An ordered monolayer of the alcohol C18H38O (R-OH → RO* + ½ H2, R = octadecyl) on bare (111)-oriented platinum surface (4.28 molecules per square nanometre, with 2 in the computational cell) was studied in rev-vdW-DF2, where its number of gauche bonds in the tails equals 0 per cell, its mean number of bonds to the surface equals 1 per molecule and its mean bond length from the molecule's O to the surface's Pt equals 1.99 Å. Within rev-vdW-DF2, an ordered monolayer of the carboxylic acid C5H10O2 (R-COOH → RCOO* + ½ H2, R = butyl) on bare (110)-oriented copper surface (5.58 molecules per square nanometre, with 1 in the computational cell) is found to have a number of gauche bonds in the tails of 0 per cell, a mean number of bonds to the surface of 2 per molecule and a mean bond length from the molecule's O to the surface's Cu of 1.93 Å. Within rev-vdW-DF2, an ordered monolayer of the carboxylic acid C12H24O3 (R-COOH → RCOO* + H*, R = 11-hydroxyundecyl, H* on a surface anion) on bare (10$\bar{1}$0)-oriented AlN surface (4.32 molecules per square nanometre, with 2 in the computational cell) is found to have a number of gauche bonds in the tails of 0 per cell, a mean number of bonds to the surface of 1.5 per molecule and a mean bond length from the molecule's O to the surface's Al of 1.84 Å. An ordered monolayer of the phosphonic acid C12H27O3P (R-PO(OH)2 → RPO3H* + ½ H2, R = dodecyl) on pristine tetragonal W$_2$N (001), isostructural with β-Mo$_2$N (3.64 molecules per square nanometre, with 2 in the computational cell) was studied in rev-vdW-DF2, where its number of gauche bonds in the tails equals 0 per cell, its mean number of bonds to the surface equals 2.5 per molecule and its mean bond length from the molecule's O to the surface's W equals 2.20 Å. An ordered monolayer of the sulfonic acid C10H5F17O3S (R-SO3H → RSO3* + ½ H2, R = 1H,1H,2H,2H-perfluorodecyl) on bare (0001)-oriented cobalt surface (3.81 molecules per square nanometre, with 2 in the computational cell) was studied in rev-vdW-DF2, where its number of gauche bonds in the tails equals 0 per cell, its mean number of bonds to the surface equals 3 per molecule and its mean bond length from the molecule's O to the surface's Co equals 2.13 Å. Within rev-vdW-DF2, an ordered monolayer of the phosphonic acid C12H27O3P (R-PO(OH)2 → RPO3H* + H*, R = dodecyl, H* on a surface anion) on bare monoclinic ZrO2(001) (3.73 molecules per nm², 1 per cell) (remark: includes a rearrangement of the surface) is found to have a number of gauche bonds in the tails of 0 per cell, a mean number of bonds to the surface of 3 per molecule and a mean bond length from the molecule's O to the surface's Zr of 2.32 Å. An ordered monolayer of the carboxylic acid C5H10O2 (R-COOH → RCOO* + H*, R = butyl, H* on a surface anion) on bare (110)-oriented RuO$_2$ surface (5.1 molecules per square nanometre, with 2 in the computational cell) was studied in rev-vdW-DF2 (remark: r2SCAN+rVV10's magnetism here may be an artefact; not every molecule is bonded to the surface; protons moved, so the layer isn't quite the equation's product; without spin, though the layer may be magnetic), where its number of gauche bonds in the tails equals 0 per cell, its mean number of bonds to the surface equals 1 per molecule and its mean bond length from the molecule's O to the surface's Ru equals 2.08 Å. Within rev-vdW-DF2, an ordered monolayer of the phosphonic acid C12H27O3P (R-PO(OH)2 → RPO3H* + H*, R = dodecyl, H* on a surface anion) on bare β-Ga2O3(010) (2.91 molecules per nm², 2 per cell) (remark: protons moved, so the layer isn't quite the equation's product; includes a rearrangement of the surface) is found to have a number of gauche bonds in the tails of 0 per cell, a mean number of bonds to the surface of 2.5 per molecule and a mean bond length from the molecule's O to the surface's Ga of 1.99 Å. Within rev-vdW-DF2, an ordered monolayer of the sulfonic acid C4H10O3S (R-SO3H → RSO3* + ½ H2, R = butyl) on bare Ta(110) (3.72 molecules per nm², 2 per cell) is found to have a number of gauche bonds in the tails of 0 per cell, a mean number of bonds to the surface of 3 per molecule and a mean bond length from the molecule's O to the surface's Ta of 2.26 Å. Within rev-vdW-DF2, an ordered monolayer of the phosphonic acid C11H25O4P (R-PO(OH)2 → RPO3H* + ½ H2, R = 11-hydroxyundecyl) on bare (111)-oriented iridium surface (5.24 molecules per square nanometre, with 1 in the computational cell) is found to have a number of gauche bonds in the tails of 0 per cell, a mean number of bonds to the surface of 2 per molecule and a mean bond length from the molecule's O to the surface's Ir of 2.17 Å. Within rev-vdW-DF2, an ordered monolayer of the sulfonic acid C18H38O3S (R-SO3H → RSO3* + ½ H2, R = octadecyl) on bare (110)-oriented RuAl surface (3.19 molecules per square nanometre, with 2 in the computational cell) (remark: r2SCAN+rVV10's magnetism here may be an artefact) is found to have a number of gauche bonds in the tails of 0 per cell, a mean number of bonds to the surface of 2.5 per molecule, a mean bond length from the molecule's O to the surface's Al of 2.00 Å and a mean bond length from the molecule's O to the surface's Ru of 2.22 Å. Within rev-vdW-DF2, an ordered monolayer of the amine C12H27N (R-NH2 → RNH2*, R = dodecyl) on bare (100)-oriented MgO surface (3.25 molecules per square nanometre, with 2 in the computational cell) is found to have a number of gauche bonds in the tails of 0 per cell, a mean number of bonds to the surface of 1 per molecule and a mean bond length from the molecule's N to the surface's Mg of 2.27 Å.